Simulation summary

r²SCAN molecular dynamics gives the recoil ejection of NH3 from the surface of β-Si3N4(0001) with 6.0 NH2 and 6.0 NH per nm², then modified (added HF: 1.3 per nm²) (kick along the outward normal to the group NH3 as a whole, which has no covalent bonds to the surface and whose N lies 0.64 Å below the highest atom, 1.50 nm² cell at 0 K, one trajectory after a recoil of 0.4487 eV) (remark: may be off, as the trajectory didn't conserve energy well) a magnetic moment within the NH3's atomic spheres (at 23.8 fs) of 0.00 μB, a magnetic moment within the NH3's atomic spheres (at 49.3 fs) of 0.00 μB and a magnetic moment within the NH3's atomic spheres (at 79.3 fs) of 0.00 μB.